Simulation summary

crystal & symmetry & method & remark & result \\
\hline
In5Al2P7 & R3m & GGA-PBEsol & - & c$_{13}$ 40.63 GPa; c$_{33}$ 136.0 GPa; c$_{44}$ 30.82 GPa; ν$_H$ 0.289; calculated Vickers hardness (empirical relation) 5.317 GPa; v$_L$ (polycrystal) 5.321 km/s \\
Mn2Al2Ge & P-3m1 & GGA-PBEsol & - & c$_{13}$ 40.00 GPa; c$_{33}$ 268.9 GPa; c$_{44}$ 73.89 GPa; maximum site-projected spin moment 1.758 Bohr magnetons; ν$_H$ 0.280; v$_L$ (polycrystal) 6.294 km/s \\
Al$_3$CuTi$_2$ & R$\bar{3}$m & HSE06 hybrid DFT & - & c$_{13}$ 60.72 GPa; c$_{33}$ 264.8 GPa; c$_{44}$ 80.90 GPa; maximum site-projected spin moment 0.861 Bohr magnetons; ν$_H$ 0.213; v$_L$ (polycrystal) 7.429 km/s \\
Ti3Ge & I4/mmm & HSE06 hybrid DFT & - & c$_{13}$ 75.73 GPa; c$_{33}$ 257.4 GPa; c$_{44}$ 101.2 GPa; ν$_H$ 0.270 \\
Al$_3$Fe$_4$ & I4/mmm & GGA-PBEsol & - & c$_{13}$ 124.5 GPa; c$_{33}$ 189.5 GPa; c$_{44}$ 118.7 GPa; maximum site-projected spin moment 2.108 Bohr magnetons; ν$_H$ 0.279; v$_L$ (polycrystal) 6.152 km/s \\
BaEu4Na & P4/mmm & r2SCAN meta-GGA & - & c$_{13}$ 9.23 GPa; c$_{33}$ 16.40 GPa; c$_{44}$ 10.67 GPa; maximum site-projected spin moment 7.673 Bohr magnetons; ν$_H$ 0.247; v$_L$ (polycrystal) 2.123 km/s \\
SnTiMg$_2$ & P4/mmm & HSE06 hybrid DFT & - & c$_{13}$ 35.65 GPa; c$_{33}$ 139.4 GPa; c$_{44}$ 56.38 GPa; ν$_H$ 0.215; v$_L$ (polycrystal) 5.614 km/s; transverse wave speed c$_T$ in a polycrystalline solid 3.382 km/s \\
D022 MoNi3 & I4/mmm & r2SCAN meta-GGA & - & c$_{13}$ 201.3 GPa; c$_{33}$ 354.8 GPa; c$_{44}$ 146.3 GPa; ν$_H$ 0.322; v$_L$ (polycrystal) 6.340 km/s; transverse wave speed c$_T$ in a polycrystalline solid 3.246 km/s \\
VRuCo2 & P4/mmm & HSE06 hybrid DFT & - & c$_{13}$ 199.8 GPa; c$_{33}$ 457.9 GPa; c$_{44}$ 211.2 GPa; ν$_H$ 0.268; v$_L$ (polycrystal) 7.171 km/s; transverse wave speed c$_T$ in a polycrystalline solid 4.039 km/s \\
CsBrCl$_2$ & R$\bar{3}$m & GGA-PBEsol & - & c$_{13}$ 3.14 GPa; c$_{33}$ 35.95 GPa; c$_{44}$ 4.39 GPa; ν$_H$ 0.281; v$_L$ (polycrystal) 2.372 km/s; transverse wave speed c$_T$ in a polycrystalline solid 1.309 km/s \\
LaH$_2$I & R$\bar{3}$m & HSE06+D3(BJ) & - & c$_{13}$ 10.83 GPa; c$_{33}$ 55.52 GPa; c$_{44}$ 14.11 GPa; ν$_H$ 0.232 \\
PdTiS$_2$ & R$\bar{3}$m & GGA-PBEsol & - & c$_{13}$ 84.92 GPa; c$_{33}$ 392.9 GPa; c$_{44}$ 15.98 GPa; Drude ħω_p (rms average over x, y and z) 3.784 eV; ω$_p$ (basal plane) 3.578 eV; free-carrier plasma energy in the c direction 4.168 eV \\
AgAl3P2Te2 & P-4m2 & GGA-PBEsol & - & c$_{13}$ 53.57 GPa; c$_{33}$ 92.70 GPa; c$_{44}$ 27.98 GPa; ν$_H$ 0.330; v$_L$ (polycrystal) 4.856 km/s; transverse wave speed c$_T$ in a polycrystalline solid 2.446 km/s \\
Zr2VCr & R-3m & GGA-PBEsol & - & c$_{13}$ 88.17 GPa; c$_{33}$ 156.5 GPa; c$_{44}$ 41.14 GPa; frequency of the highest optical mode at Γ in the computed cell 212.9 1/cm; maximum site-projected spin moment 1.887 Bohr magnetons; ν$_H$ 0.353 \\
tetragonal MgTl$_{2}$SiTe$_{4}$ & I$\bar{4}$2m, No. 121 & AM05 & - & c$_{13}$ 13.68 GPa; c$_{33}$ 53.87 GPa; c$_{44}$ 11.10 GPa; ν$_H$ 0.288; v$_L$ (polycrystal) 2.373 km/s; transverse wave speed c$_T$ in a polycrystalline solid 1.295 km/s \\
SnSrNa$_2$Cl$_6$ & R3 & PBEsol+D3 & doubtful: it relaxed to a cell whose proportions differ from the given one's by over 8% & c$_{13}$ 18.03 GPa; c$_{33}$ 20.51 GPa; c$_{44}$ 7.37 GPa; ν$_H$ 0.367; v$_L$ (polycrystal) 3.279 km/s; transverse wave speed c$_T$ in a polycrystalline solid 1.503 km/s \\
LiCo$_5$ & P4/mmm & GGA-PBEsol & - & c$_{13}$ 95.02 GPa; c$_{33}$ 171.8 GPa; c$_{44}$ 89.99 GPa; maximum site-projected spin moment 1.683 Bohr magnetons; ν$_H$ 0.276; v$_L$ (polycrystal) 5.533 km/s \\
CuNi$_2$Ru & P$\bar{6}$m2 & GGA-PBEsol & - & c$_{13}$ 151.5 GPa; c$_{33}$ 378.5 GPa; c$_{44}$ 77.46 GPa; Drude ħω_p (rms average over x, y and z) 5.998 eV; ω$_p$ (basal plane) 6.146 eV; free-carrier plasma energy in the c direction 5.689 eV \\
Ag$_2$SrSe$_2$ & P$\bar{3}$m1 & DFT-LDA & - & c$_{13}$ 47.93 GPa; c$_{33}$ 93.95 GPa; c$_{44}$ 14.68 GPa; ν$_H$ 0.365; v$_L$ (polycrystal) 3.700 km/s; transverse wave speed c$_T$ in a polycrystalline solid 1.705 km/s \\
SrLiP & R$\bar{3}$m & GGA-PBEsol & - & c$_{13}$ 21.39 GPa; c$_{33}$ 77.74 GPa; c$_{44}$ 7.76 GPa; ν$_H$ 0.316; v$_L$ (polycrystal) 4.677 km/s; transverse wave speed c$_T$ in a polycrystalline solid 2.426 km/s \\
BaRhO6I & P312 & GGA-PBEsol & - & c$_{13}$ 56.35 GPa; c$_{33}$ 118.2 GPa; c$_{44}$ 35.74 GPa; ν$_H$ 0.325; v$_L$ (polycrystal) 5.173 km/s; transverse wave speed c$_T$ in a polycrystalline solid 2.635 km/s \\
AlNb & P6$_3$/mmc & GGA-PBEsol & - & c$_{13}$ 79.77 GPa; c$_{33}$ 303.2 GPa; c$_{44}$ 91.67 GPa; ν$_H$ 0.316; v$_L$ (polycrystal) 6.268 km/s; transverse wave speed c$_T$ in a polycrystalline solid 3.252 km/s \\
Pb3Zr2SnO9 & P3m1 & GGA-PBEsol & - & c$_{13}$ 82.91 GPa; c$_{33}$ 193.8 GPa; c$_{44}$ 39.16 GPa; ν$_H$ 0.321; v$_L$ (polycrystal) 4.971 km/s; transverse wave speed c$_T$ in a polycrystalline solid 2.553 km/s \\
ordered VTe$_{0.5}$Se$_{1.5}$ & P$\bar{3}$m1 & rVV10 & - & c$_{13}$ 20.02 GPa; c$_{33}$ 41.09 GPa; c$_{44}$ 13.40 GPa; frequency of the highest optical mode at Γ in the computed cell 301.2 1/cm; maximum site-projected spin moment 1.202 Bohr magnetons; ν$_H$ 0.252 \\